Computed values

Ni₂Pt₂CoFe₃ in Pmmm, uniaxial strain ε = +0.75% along [100] / EAM (force field) / volume 11.7 Å³/atom
Sn₄Pd₃Co in P-3m1, in the CoCu₃Sn₄ lattice / DFT (PBEsol) / density of states within about 0.2 eV of the Fermi level 0.457 states/eV per atom / shear modulus (Hill average) 49.52 GPa / Young's modulus (Hill average) 135.7 GPa / elastic constant C11 204.4 GPa / elastic constant C12 159.6 GPa / elastic constant C13 129.9 GPa